Within r2SCAN+rVV10 shifted to the HSE06 gap, Au₂CsKSe₂ (space group Amm2) is found to have an index of refraction for a-polarized light (589 nm) of 2.53, a refractive index n_b at 589 nm of 2.07 and a refractive index n_c at 589 nm of 2.44.